At the rSCAN level, a 2D sheet of SnSeTe (remark: doubtful) shows a valence band maximum below the vacuum level of 5.79 eV.

According to MACE-MPA-0 (machine-learned potential), KBiZr2O6 (space group Pmm2, No. 25) has an average volume per atom of 15.1 Å³ per atom.

According to PET-OMat-S (machine-learned potential), NiB (space group P63/mmc, No. 194) (+1% biaxial strain in the (0001) plane) has a strain energy per atom of 2.057 meV per atom and a half-trace of the in-plane stress tensor (compression negative) of 3.340 GPa.

According to PET-MAD-S 1.6 (machine-learned potential), TiWAl6 (space group P4/mmm, No. 123) has a C44 of 100.9 GPa, a Hill-averaged Poisson ratio of 0.203, an isotropic aggregate VP of 6.688 km s⁻¹, a S-wave velocity of the polycrystalline material of 4.083 km s⁻¹ and a ΘD (elastic) of 543.0 K.

According to LAK, a 2D sheet of MoW3Se8 has a conduction-band effective mass of 0.37 m_0.

According to DFT (PBEsol), Cs2Pb2Cl3Br3 (space group Pmmm, No. 47) has a unit-cell parameter a of 5.589 Å, a unit-cell parameter b of 5.895 Å, a c lattice constant of 11.51 Å, a mass density of 4.495 g/cm³, a mean NN distance of 3.084 Å and a distance from chlorine to the closest atom in its first coordination shell of 2.790 Å.

According to DFT (PBEsol), Nb3WO8 (space group Immm) (at 5 GPa) has a calculated band gap of 0.00 eV.

According to DFT (LDA), Ba2ZrTiSe6 (space group Pmm2, No. 25) (at 6 GPa) has an average volume per atom of 24.2 Å³ per atom.